Simulation summary

We ran rev-vdW-DF2//r²SCAN+rVV10 on the reaction H* + H* → H2(g) (recombinative desorption) with one atom from each of two neighbouring top atoms that aren't dimerised (GeH-H and GeH-H) on H-covered Si(001)-2×1, with its top two layers of Ge (lateral cell area of 2.36 nm²) (remark: r2SCAN+rVV10 missed its lab check on barriers; a lower path may exist) and found that its energy barrier is 1.81 eV and its activation energy of the reverse reaction starting from the adsorbed products is 1.98 eV. When the reaction B-N + HF → B-F + H-N of one molecule with one B-N bond in amorphous SiBCN with 8 at.% H (Si28B24N54C8H10 model) (scission of one typical 1.46 Å bond, first shell of attacked B: 3 N, of departing N: 1 B + 2 Si, N-centered angles involving this bond 81° and 83°) is calculated with PBE0-D3(BJ) on r²SCAN+rVV10 geometries (remark: barely checked against measurements; the glass is a bond-switching model; this glass's gap and easiest reactions may be those of defects; probably about 0.2 eV too low, to judge by coupled cluster on molecules; the highest of 2 saddles; next to no barrier is left with zero-point energy; a higher saddle may lie on the way), the activation energy relative to the molecule's lowest-energy state next to the bond is 0.03 eV.